Computed values

1. boron nitride (BN) (space group F-43m), substitutional Cr on the B site, charge -2, spin 5/2, about Td symmetry, nucleus: N with 3 B at 1.48 Å and 1 Cr at 1.88 Å, 1.88 Å from the atom with the most spin, mean of 4 alike: HSE06 ¹⁴N A-tensor eigenvalue of smallest magnitude -1.78 MHz, principal component of A(¹⁴N) with the second-largest magnitude -2.52 MHz, A(¹⁴N) principal value (largest in magnitude) -2.52 MHz, core polarisation term of the ¹⁴N isotropic HFCC -0.14 MHz
2. wurtzite AlN (space group P63mc), Be on Al's site next to Zn on Al's site, charge +1, spin 3/2, about Cs symmetry, nucleus: N with 3 Al at 1.90 to 1.93 Å and 1 Zn at 2.11 Å, 5.29 Å from the atom with the most spin: HSE06 (remark: a lower, rearranged state exists; a state with opposed spins is lower; the ground state is unsure) ¹⁴N A-tensor eigenvalue of smallest magnitude -3.70 MHz, principal component of A(¹⁴N) with the second-largest magnitude -4.24 MHz, A(¹⁴N) principal value (largest in magnitude) 22.3 MHz, core polarisation term of the ¹⁴N isotropic HFCC -8.98 MHz
3. disilicon dinitride oxide (Si2N2O) (space group Cmc21), substitutional Bi on the Si site, charge -2, spin 1/2, about C1 symmetry, nucleus: N with 3 Si at 1.72 to 1.74 Å, 3.18 Å from the atom with the most spin: HSE06 (remark: this charge is never the stable one) ¹⁴N A-tensor eigenvalue of smallest magnitude 12.2 MHz, principal component of A(¹⁴N) with the second-largest magnitude 12.2 MHz, A(¹⁴N) principal value (largest in magnitude) 18.4 MHz, core polarisation term of the ¹⁴N isotropic HFCC -1.75 MHz